DFT results

crystal  space group  system  method  remark  result
rutile-phase TiO₂  -  (110) film clamped to the lattice of RhO2, space group Cmm2  LDA  not checked against measurements  calculated band-gap energy 1.96 eV
C  Fd3̄m  substitutional Mn, defect charge -1, concentration 1e20 cm⁻³, carrier-phonon scattering not included  r2SCAN + T-matrix and Boltzmann transport  this method missed its lab check on dopants that give free carriers  average mass-only phonon-defect scattering rate at 4 THz 0.68 ns⁻¹; average mass-only phonon-defect scattering rate at 6 THz 5.0 ns⁻¹; average mass-only phonon-defect scattering rate at 8 THz 31 ns⁻¹; average mass-only phonon-defect scattering rate at 12 THz 370 ns⁻¹; average mass-only phonon-defect scattering rate at 16 THz 92 ns⁻¹; average mass-only phonon-defect scattering rate at 24 THz 74 ns⁻¹
Sc substituting for Al at the Σ3 (112)[1-10] symmetric tilt grain boundary in L12 Al3Sc  -  1.22 solute atoms per nm²  r2SCAN  -  closest Sc-Al approach 2.88 angstrom; shortest scandium-scandium distance 2.99 angstrom; Sc solute Bader net charge 1.24 e; extra boundary-normal displacement of the grains compared with the clean boundary (positive = expansion) 0.00 angstrom
wurtzite AlN  P6₃mc  Ti-Li pair (Ti_Al–Li_Al), ground-state structure at each charge state q  r2SCAN  not checked against measurements  (-/2-) thermodynamic transition level above the valence band edge 4.20 eV; pressure coefficient of ε(-1/-2) − EV 16 meV/GPa; d[EC − ε(-1/-2)]/dP 26 meV/GPa
La₂Te₅  Cmcm  r2SCAN-relaxed structure, a < c < b  HSE06  without dispersion, so weakly bound layers or chains may lie too far apart  areal ballistic conductance for transport normal to the (001) plane 0.418 ×10¹⁵ S/m²; areal ballistic conductance for transport normal to the (100) plane 0.417 ×10¹⁵ S/m²; areal ballistic conductance for transport normal to the (010) plane 0.00256 ×10¹⁵ S/m²; areal ballistic conductance for transport normal to the (110) plane 0.416 ×10¹⁵ S/m²; areal ballistic conductance for transport normal to the (101) plane 0.346 ×10¹⁵ S/m²; areal ballistic conductance for transport normal to the (011) plane 0.416 ×10¹⁵ S/m²
Ge–H bond cleavage in the germanium cluster model GeH(GeH₃)F-H by OH⁻ in aqueous solution  -  3 extra explicit H2O, [etchant] = 1 M, associative pathway  r2SCAN-D4/SMD//B3LYP-D4  this method missed its lab check; the change with temperature is unreliable; rough, as its top isn't a saddle; ωB97M-V's barriers for Ge and SiGe are far above those from measured etch rates  lg(k/s⁻¹) per bond from Eyring theory at 80 °C and c(etchant) = 1 mol/L -1.7
gaseous VCl3(NHMe)  -  -  ωB97M-V//PBE0-D3(BJ)  -  ground-state spin multiplicity (2S+1) 2
amorphous HfO2 with 6.7 OH per nm²  -  butanoic acid adsorbed, 1.19 nm² cell  optB88-vdW//r2SCAN+rVV10  not checked against measurements; one patch of a glass that a learned potential made  molecular adsorption energy (negative if bound) -1.56 eV